First-principles data

crystal	case	theory	remark	barrier height from the separately adsorbed reactants [eV]
reaction of adsorbed N,N'-dimethylacetamidinate with adsorbed CH$_3$CH$_2$OH to give adsorbed N,N'-dimethylacetamidine and adsorbed CH$_3$CH$_2$O on Ru(0001)	HMe-amd: N,N'-dimethylacetamidine, Me-amd: N,N'-dimethylacetamidinate	r2SCAN+rVV10//rev-vdW-DF2	the same calculation in rev-vdW-DF2 missed its lab check	0.24
NH(a) + O(a) → OH(a) + N(a) on Ir(211)	-	rev-vdW-DF2	this method missed its lab check	1.08